DFT results

formula	symmetry	functional	real relative permittivity (n² − k²) at 633 nm	imaginary relative permittivity (2nk) at 633 nm
orthorhombic RhTaO4	No. 65	r2SCAN meta-GGA	8.1	2.6